Computed values

Calculations on cubic calcium titanium trioxide (CaTiO₃) (Pm3̄m, No. 221) (fixed PbTiO₃ cell) with DFT (r2SCAN) (remark: without LO-TO splitting) yield a top zone-centre optical mode of 517 1/cm.
With DFT (r2SCAN), we obtain for orthorhombic HfPtSi (Pnma, No. 62) ((001) in-plane biaxial strain of +1.5%, no out-of-plane cell relaxation) an E_strain of 9.837 meV atom⁻¹ and an average of the two in-plane principal stresses (tension taken as positive) of 6.354 GPa.
Calculations on WCu (P4/mmm) (-3% biaxial strain in the (001) plane, other dimensions held) with DFT (r2SCAN) yield a computed VBM–CBM gap of 0.0 eV.
Calculations on monoclinic CuInCl₄ (P2/m, No. 10) with DFT (LDA) (remark: doubtful) yield an orientationally averaged effective hole mass (harmonic average) of 3.014 m0.
Calculations on trigonal HfSSe (P3m1, No. 156) (uniaxial [0001] strain of -1.5%) with PBE+D3(BJ) yield a lowest optical phonon frequency at Γ (imaginary shown as negative) of 110.3 1/cm.
With hybrid DFT (HSE06), we obtain for monoclinic ScInSi₂O₇ (C2, No. 5) a computed smallest valence-to-conduction band gap at the same k-point of 5.243 eV.
Calculations on hexagonal ordered Sn₀.₅Si₀.₅C (P6₃mc, No. 186) (under uniaxial strain of -1.5% in the [0001] direction, other dimensions fixed) with DFT-PBE yield a mean distance to the closest neighbouring atom of 1.954 Å, a shortest center-to-vertex distance in the C coordination polyhedron of 1.853 Å and a longest C bond length in the first coordination shell of 2.190 Å.
Calculations on orthorhombic La₂CdGe (Amm2, No. 38) with DFT-PBE yield a computed VBM–CBM gap of 0.0 eV.